Calculated properties

[RPBE//rev-vdW-DF2] H2(ads) → 2 H(ads) on the Ir(211) surface with a preadsorbed MeCp coverage of 2.2 nm⁻², 1.82 nm² of surface per periodic cell (remark: not checked against measurements; it may split as it lands): surface reaction energy ΔE, each adsorbate in its own cell = -0.55 eV
[DFT-PBEsol] Ruddlesden-Popper Ca4Ti3O10, (001) film at 0% biaxial strain, space group P21/c, the ideal Ruddlesden-Popper cell's axes a ≤ b, single domain at 0 K and fixed strain (remark: the same calculation in r2SCAN+rVV10 missed its lab check; the Ruddlesden-Popper cell can't hold tilts that may lower it): smallest principal component of the static permittivity tensor = 35.2, median eigenvalue of the static permittivity tensor εs = 185, largest principal static dielectric constant = 328
[DFT (r2SCAN)] Ti substituting for Al at the coincidence interface of Al3Sc(111) with N-terminated WC-type TaN(0001), A = 0.87 nm² per solute, coincidence lattice of 1:4 surface meshes, azimuthal rotation 0°, TaN strained by -1.6% and -1.6% (remark: not checked against measurements; an idealized interface, with no sites tried inside the TaN; a lower, rearranged form isn't counted; may not be fully relaxed; the conductor would break within itself first; the fracture surfaces are metastable): free-surface segregation energy E_seg^FS (solute on the TaN fracture surface, referenced to a substitutional site in bulk Al3Sc, negative if bound) = -3.78 eV
[LAK on r²SCAN geometries] amorphous In-Ga-Zn oxide (In:Ga:Zn = 1:4:1), Ga atom (bonded to 4 O; 3.84 Å from the defect) at interstitial H (charge -1; as H on metal; nearest metals Ga at 1.8 Å, In at 1.9 Å, Ga at 2.8 Å, Ga at 3.0 Å and Zn at 3.2 Å) (remark: such values missed their lab check; a learned potential made the glass; usually not the lowest form at this charge): gallium-71 quadrupolar coupling C_Q = -11.6 MHz
[DFT-PBEsol] amorphous SiO2 with 4.1 OH per nm², band of the symmetric Si-Cl stretch of Cl bonded to Si (mixed with the skeletal bend at Si bonded to two Cl, O and Si; Si-Si stretch of Si bonded to three Cl and Si; the lower in wavenumber of 2 such; one mode per cell) at the reacting site after the step O-H* + Si2Cl6 → O-Si(SiCl3)Cl2* + HCl (SiCl3 = trichlorosilyl), 1.5 nm² cell (remark: such values missed their lab check in r2SCAN+rVV10; one small patch, and a learned potential made the glass; the product may have lower forms; less sure, as it couples to atoms that were held): wave number (harmonic) = 368 1/cm
[LAK on r²SCAN geometries] amorphous In-Ga oxide (In:Ga = 1:5), O atom (bonded to 1 In and 2 Ga; 3.84 Å from the defect) at interstitial H (charge -1; as H on metal; nearest metals Ga at 1.5 Å, Ga at 2.3 Å, Ga at 2.9 Å, Ga at 3.3 Å and In at 3.4 Å) (remark: such values missed their lab check; a learned potential made the glass; usually not the lowest form at this charge): ¹⁷O quadrupole coupling constant (C_Q) = 5.12 MHz
[HSE06 on r²SCAN geometries] low-density non-crystalline InGaZnO4 (mass density 5.24 g/cm³), O atom (neighbours Ga at 1.84 Å (which has 4 O), Zn at 1.94 Å (4 O), In at 2.05 Å (3 O); 3.66 Å from the defect) at an O vacancy holding one H (charge 0; as H on metal; the missing O was bonded to 2 In and 2 Zn; nearest metals Zn at 1.8 Å, Zn at 2.0 Å, Ga at 3.3 Å, In at 3.3 Å and In at 3.4 Å) (remark: a learned potential made the glass; it may ionize in a larger cell; this form is never the stable one in HSE06): s-like net spin within the atom's PAW radius = 0.010 electrons, p component of the local spin magnetization in the PAW sphere = 0.084 electrons
[PBEsol on HSE06 geometries] a-Al2O3 on a-SiO2, interstitial O (charge -2; 0.4 Å into the amorphous SiO2 from the interface; nearest its centre are O at 0.0 Å, Si at 1.7 Å and Al at 1.9 Å) in a stack (remark: atoms' shifts narrowly missed their lab check; one small model of the interface; includes a wider rearrangement of the stack; atoms move off their sites; a lower structure may be missing): defect-induced ΔEB(O 1s) (initial state, one atom 2.7 Å from the defect center, 3rd highest of 3 distinct values there) = -1.57 eV, defect-induced chemical shift of the oxygen 1s binding energy (initial state, one atom, 2nd highest value among 3 environments at 2.7 Å from the defect centre) = -1.35 eV, defect-induced chemical shift of the oxygen 1s binding energy (initial state, one atom, highest value among 3 environments at 2.7 Å from the defect centre) = -0.97 eV, defect-induced O 1s BE shift in the initial-state approximation (one atom, 2.8 Å from the defect center) = -0.75 eV, defect-induced O 1s BE shift in the initial-state approximation (one atom, 3.0 Å from the defect center) = -1.19 eV, defect-induced Si 2p BE shift in the initial-state approximation (one atom, 3.3 Å from the defect center) = -1.22 eV
[DFT (r2SCAN)] ordered Ga0.875Al0.125As (space group F-43m, No. 216), Cr dopant on an Al site (Cr_Al), alloy with an ordered atomic arrangement: number of unpaired electrons per defect of charge +1 = 2, number of unpaired electrons per defect of charge 0 = 3, number of unpaired electrons per defect of charge -1 = 4, local magnetic moment on the Cr atom in charge state +1, within its PAW sphere = 2.62 μ_B, local magnetic moment on the Cr atom in charge state 0, within its PAW sphere = 2.96 μ_B, local magnetic moment on the Cr atom in charge state -1, within its PAW sphere = 3.25 μ_B
[DFT (r2SCAN)] amorphous indium gallium zinc oxide with an atomic ratio of In:Ga:Zn = 3:2:1, In atom (bonded to 6 O; to 5 O without the defect; 2.41 Å from the defect) at an O vacancy (charge +2; the missing O was bonded to 1 In and 2 Ga; nearest metals Ga at 1.7 Å, In at 2.4 Å, Ga at 2.9 Å, Ga at 3.0 Å and In at 3.4 Å) (remark: not checked against measurements; a learned potential made the glass; includes a lasting rearrangement of the glass; without the cell's charged background, about 0.2 eV higher per unit of positive charge; with the core hole its sign may differ): initial-state In 1s core-level binding energy shift relative to the In average in the defect-free film = 0.35 eV, initial-state contribution to the In 1s binding energy shift, referenced to the same atom with no defect present = 0.17 eV
[ωB97M-V with measured sublimation enthalpies and rev-vdW-DF2's formation energy of the solid] conversion of 2 gaseous Ni(CH2CHCH2)2 and 3 gaseous SiH2Cl2 into solid Ni2Si, 2 gaseous SiHCl3 and 4 gaseous CH3CHCH2 (remark: this method missed its lab check): ΔrH(298 K) = -6.47 eV
[TASK on r²SCAN geometries] germanium-doped GaSb (F-43m) with a dopant concentration of 2.7×10²⁰ atoms/cm³ (1.56% of the antimony replaced), without spin-orbit coupling, r2SCAN+rVV10 cell size and shape kept as before doping, periodically spaced neutral dopants (remark: not checked against measurements): Ec(L) − E_CBM in the undoped host = 0.217 eV, dopant-induced change in the L-valley offset from the conduction band edge = 0.008 eV, height of the valley at 0.81 of the Γ-to-X distance above the bottom of the conduction band in the pure host = 0.670 eV, change in E_valley − Ec on doping for the conduction valley at k = 0.81 ΓX = 0.013 eV
[r²SCAN molecular dynamics] p(2×1)-O/Mo(110) with O at 0.5 ML in 3-fold hollow sites, one impact of a neutral 15 eV Ar atom, normal incidence (polar angle 0°), impact parameter 0.1 Å to the highest atom (O), 0.10 Å to O 1.1 Å above the top and 1.65 Å to Mo at the top, slab temperature 0 K (remark: one trajectory, not a mean): maximum depth d_max of Ar below the topmost host atom (negative above it) = -1.86 Å, projectile–Mo distance of closest approach = 2.67 Å, projectile–O distance of closest approach = 1.71 Å, largest recoil energy imparted to any one molybdenum atom of the target = 3.32 eV, largest recoil energy imparted to any one oxygen atom of the target = 6.19 eV
[PBEsol + Kubo-Greenwood] NiAl (space group Pm-3m), randomly placed Zr atoms on Al sites, 6.1 per 100 lattice sites, or 12% of the Al sites, atoms at rest, averaged over directions: residual (zero-temperature) resistivity = 49.4 μΩ cm, ρ_res/c (c = defect concentration) = 8.1 μΩ cm per % of sites
[PBEsol ΔSCF on HSE06 geometries] amorphous ZrO2 on amorphous Al2O3, O atom (bonded to 2 Zr at 1.94 to 1.96 Å with an angle of 164°; 2.5 Å from the defect's centre; 3.3 Å into the amorphous ZrO2 from the interface) at an O vacancy (charge +1; spin moment 1 μB; 5.7 Å into the amorphous ZrO2 from the interface) in a stack (remark: atoms' shifts narrowly missed their lab check; one small model of the interface): O 1s chemical shift due to initial-state effects, relative to the same atom in the defect-free system = 0.34 eV, core-hole screening contribution to the O 1s shift with respect to the same atom in the absence of the defect = -0.07 eV
[HISS + one-dimensional multiphonon theory with HSE06 coupling] hexagonal La2O3 (space group P-3m1, No. 164), C dopant on a La site (C_La), total spin moment of 1 μB in the 0 charge state and 0 μB in the -1 charge state, with a metastable structure in the 0 charge state (remark: it has rearranged away from the named sites; one charge is never the lowest (negative U); one vibration describes it poorly; the host also self-traps holes; other routes probably dominate; such values missed their lab check badly, and real capture can be far faster): direct MPE hole capture cross section at 300 K (initial charge -1) = 1.4e-17 cm²
[PBEsol on r²SCAN geometries] interstitial Al in amorphous Hf2Si2O5N2, charge state +1, averaged over cells (remark: not checked against measurements; a learned potential made the glass; charge or spin leaves the guest in some cells; a lower path may be missing): energy barrier to migrate 10 Å from the most stable site = 3.40 eV
[hybrid DFT (HSE06)] monoclinic HfO2 (space group P21/c), C on O's site next to Zr on Hf's site, charge -1, spin 1/2, on the O site with 4 Hf at a mean 2.20 Å, about C1 symmetry, nucleus: O with 3 Hf at 2.04 to 2.15 Å, 2.92 Å from the atom with the most spin (remark: this charge is never the stable one): isotropic ¹⁷O HFCC = -7.57 MHz, ¹⁷O anisotropic HFCC A_aniso (A∥ = A_iso + 2A_aniso) = -3.77 MHz, quadrupolar coupling constant χ of oxygen-17 = -0.76 MHz, electric field gradient asymmetry parameter = 0.71, site spin magnetisation (Voronoi-cell integration) = 0.024 electrons, spin-up minus spin-down s occupation in the atom's PAW sphere = 0.001 electrons
[r²SCAN on r²SCAN+rVV10 geometries] γ-InSe (R3m) with Zn on 2% of the In sites (3.4×10²⁰ cm⁻³), bulk layered crystal, periodic array of neutral dopants, site beside 3 Se and 1 In (in its layer's lower half, along z), at the undoped r2SCAN+rVV10 lattice, site symmetry 3m, no spin-orbit coupling (remark: not checked against measurements; another form is close in energy, and other methods may prefer it): impurity potential seen by holes 0.27 eV from EV at a crystal momentum transfer of 0.62 Å⁻¹ (rms matrix element × V_cell) = 150 eV Å³
[r²SCAN-D4/SMD//B3LYP-D4] the aqueous cleavage of the Hf-O bond of Hf(OSiH3)2(OH)-OSiH3 (a cluster model of a silicate of Hf) by H2O2 (keeping its O-O bond), 3 further explicit waters, etchant at 1 mol/L, a path on which the metal first binds the new group (remark: this method missed its lab check; includes the metal's uptake of water; the metal may hold too few waters; forms with a further bridge, which can be much lower, were left out): Gibbs free energy of the reactant complex relative to the separated reactants at 25 °C = -45.7 kJ/mol, Gibbs free energy difference ΔG at 25 °C of transition state 1 (Hf-O formation accompanied by H transfer) with respect to the sum of the isolated reactants = -5.0 kJ/mol, free-energy difference at 25 °C (first intermediate, with the bond intact and a non-water entering group attached to the metal, minus separated reactants) = -51.7 kJ/mol, ΔG‡ of TS2 (2 H transfers) measured from the separated reactants at 25 °C = -31.9 kJ/mol, ΔG(IM2) relative to isolated reactants (bond unbroken, new metal-bound group other than H₂O, T = 25 °C) = -27.1 kJ/mol, Gibbs free energy of TS3 (Hf-O bond cleavage) relative to the separated reactants at 25 °C = -1.3 kJ/mol
[DFT (r2SCAN)] interstitial Ag in amorphous Zr2Al2O7, charge state q = -1, electron chemical potential at midgap, average over the cells' most stable sites (remark: not checked against measurements; a learned potential made the glass; charge or spin leaves the guest in some cells): solution energy referenced to bulk Ag = 4.15 eV, insertion energy relative to an isolated Ag atom = 1.28 eV
[r²SCAN+rVV10 on rescaled r²SCAN geometries] TiAl (space group P4/mmm, No. 123), bound Br–vacancy pair, with the vacancy on the Ti site, (remark: not checked against measurements; run without spin, though r2SCAN would give the crystal moments): base-10 logarithm of the number of vacancies per host atom needed to bind half of the bromine atoms at 100 °C = -52.1, base-10 logarithm of the number of vacancies per host atom needed to bind half of the bromine atoms at 400 °C = -29.3, base-10 logarithm of the number of vacancies per host atom needed to bind half of the bromine atoms at 800 °C = -18.7
[DFT (r2SCAN)] Ge (space group Fd-3m, No. 227), substitutional Ti on the Ge site at the 90° Shockley partial dislocation, Burgers vector 1/6⟨112⟩, line along ⟨110⟩, glide plane (111), core structure: glide set, with the single-period reconstruction, one defect per 16.1 Å of line: shortest bond length of Ti at the dislocation core in the 0 charge state = 2.52 Å, Löwdin Q(Ti), core site, charge state 0 = 0.83 e, lowest-energy site to core center distance (q = 0) = 1.1 Å, excess Voronoi volume, in the undecorated dislocation core, of the lowest-energy site for defect charge 0 = -0.6 %
[LAK on r²SCAN geometries] amorphous indium gallium zinc oxide with an atomic ratio of In:Ga:Zn = 2:1:3, In atom (bonded to 6 O; 2.65 Å from the defect) at interstitial H (charge -1; as H on metal; nearest metals Zn at 1.7 Å, Ga at 1.8 Å, In at 2.6 Å, Ga at 3.0 Å and Zn at 3.0 Å) (remark: such values missed their lab check, which had only other elements; a learned potential made the glass; usually not the lowest form at this charge): ¹¹⁵In quadrupolar coupling constant C_Q = -219 MHz